According to LDA+U, the barium strontium nickel oxide Ba2SrNiO4 (C2/c) (remark: doubtful: it includes the strain energy of another functional's geometry) has a mixing enthalpy with respect to R-3c Ba3NiO4 and R-3c Sr3NiO4 of 18.26 meV atom⁻¹.